DFT results

tetragonal strontium titanate, Va_Ti defect, charge -3, spin 1/2, about C1 symmetry, nucleus: Sr with 12 O at 2.44 to 2.97 Å, 2.44 Å from the atom with the most spin, mean of 2 alike by PBEsol on HSE06 geometries (remark: this charge is never the stable one; some of the distortion may be the host's own) → quadrupole coupling eQVzz/h of ⁸⁷Sr -32.9 MHz, net spin on the atom (in its Voronoi cell) -0.003 electrons